DFT results

compound & system & theory & interatomic separation r(Fe-P) for the 4 P atoms closest to Fe [Å] & Fe–P stretching force constant for the 4 nearest P neighbors [eV/Å²] \\
\hline
InP (indium phosphide) & substitutional Fe impurity at the In site, charge state -1, 4 unpaired electrons & r²SCAN & 2.38 & 4.4 \\